Co$_2$AlO$_4$ (Imma) / PBE / maximum spin magnetic moment on a single atom 2.443 μ_B
CuSeO4 (Cmcm) / PBE / maximum spin magnetic moment on a single atom 0.775 μ_B [lab value: CuSeO4 (Pnma): ordered moment = 0.9 μB (for Cu, 7.2 K)]
TiCrO$_4$(100) surface (Pmn2$_1$), film 8.7 angstroms in thickness / r²SCAN / maximum spin magnetic moment on a single atom 2.131 μ_B
CdMnS$_2$(11$\bar{2}$0) surface (R3m), film 4.1 angstroms in thickness / PBE (remark: not the ground state) / maximum spin magnetic moment on a single atom 4.269 μ_B